We ran HSE06 on r2SCAN geometries on As-site S at a perfect (undissociated) screw dislocation in GaAs (F-43m, #216) (Burgers vector 1/2⟨110⟩, line along ⟨110⟩, core structure: glide set, reconstructed with a double period, one defect per 16.0 Å of line) (remark: not checked against measurements) and found that its most stable charge state at the dislocation core with the Fermi level at mid-gap is -1 e, its thermodynamically stable defect charge state in bulk, midgap Fermi level is 1 e and its charge transition level ε(+1/-1) at the dislocation core, relative to the bulk VBM is 0.65 eV.